Compound	Symmetry	System	Theory	Result	experimental value
Ag<sub>2</sub>KPS<sub>4</sub>	I-42m, no. 121	6 GPa	r2SCAN+D3(BJ)	hole eff. mass (directional harmonic avg.) 0.386 mₑ	-
Ba2RuNbO6	P4/mmm	at 1.5 GPa	DFT (PBEsol)	a-axis lattice constant 5.682 Å; unit-cell parameter c 4.001 Å; density ρ 7.259 g/cm3; avg. NN distance r<sub>NN</sub> 2.153 Å; mean bond length between the Ba site and its 12 nearest neighbours 2.837 Å	-
6H-silicon carbide	-	(11-20) in-plane biaxial strain of -1.2%	r2SCAN+D4	hole eff. mass (directional harmonic avg.) 0.562 mₑ	unstrained SiC (6H, P63mc): hole mass = 1 m_e
Al<sub>2</sub>InSc<sub>2</sub>N<sub>5</sub>	R-3m, no. 166	(11-20) in-plane biaxial strain of -2.4%	DFT (PBE)	calculated E<sub>g</sub>^dir 1.711 eV	-